{"formula": "HfNbS4", "sg": "P-3m1", "case": "neutral Nb vacancy, 24-atom cell, from the pure elements", "xc": "optB88-vdW", "remark": "doubtful: it includes the strain energy of another functional's geometry", "formation energy [eV]": 4.67}